[HSE06 (partly with r2SCAN force constants) + T-matrix and Boltzmann transport] 4H-SiC (P63mc), Pd on Si's site, 4H polytype, hexagonal (h) Si site, charge -1, 3 unpaired electrons, no free-carrier scattering, 1e20 defects/cm³, averaged over directions (remark: the same calculation in r2SCAN missed its lab check on dopants that give free carriers; the defect's scattering is probably a little low; leaves out scattering by the defect's spin or reorientation; from a small supercell, whose images affect the defect strongly): drop in κ_lat at room temperature = 64 %, added lattice thermal resistivity Δ(1/κ_L) at room temperature = 3.8 m K/kW